Simulation summary

With PBEsol+U, we obtain for EuCd2 (space group Imma) a density of states N(E) averaged over approximately EF ± 0.4 eV of 0.603 states/eV per atom, a spin polarization near the Fermi level of 2.27 % and a highest spin magnetic moment among all atomic sites of 6.760 μ_B. Calculations on Al4 La1 Os1 (space group Pmma) (+2.4% biaxial strain in the (010) plane) with WC yield a density of states N(E) averaged over approximately EF ± 0.4 eV of 0.418 states/eV per atom. With DFT-HSE06, we obtain for C8 Cr3 Hf2 Ta3 (space group P2/m) (+1.5% uniaxial strain along [001]) a density of states N(E) averaged over approximately EF ± 0.4 eV of 0.178 states/eV per atom, a spin polarization near the Fermi level of 30.07 % and a highest spin magnetic moment among all atomic sites of 2.450 μ_B. With MS2, we obtain for Mo7 W5 (space group P2/m) (+2% biaxial strain in the (001) plane) a density of states N(E) averaged over approximately EF ± 0.4 eV of 0.539 states/eV per atom. With optB88-vdW, we obtain for Al1 Re8 Ti3 (space group P3m1) (remark: doubtful: the average over energy may be far from the value at the Fermi level itself, and can even change the other way) a density of states N(E) averaged over approximately EF ± 0.4 eV of 0.830 states/eV per atom. Calculations on Ag7 O12 Pr1 (space group Im3̄) (+1.5% uniaxial strain along [110]) with MS-PBEl yield a density of states N(E) averaged over approximately EF ± 0.4 eV of 0.303 states/eV per atom. Calculations on Fe2 Ge1 Sb1 Zr2 (space group I4̄2d) (spins ferromagnetic) with LAK yield a density of states N(E) averaged over approximately EF ± 0.4 eV of 0.325 states/eV per atom, a spin polarization near the Fermi level of -84.35 % and a highest spin magnetic moment among all atomic sites of 2.195 μ_B. Calculations on Al7 Ni1 Pt2 Ru4 (space group C2/m) with DFT-HSE06 yield a density of states N(E) averaged over approximately EF ± 0.4 eV of 0.116 states/eV per atom.